Simulation summary

When BaSnP (P4/nmm) is calculated with r2SCAN+rVV10, the mean atomic volume is 32.1 Å^3/atom.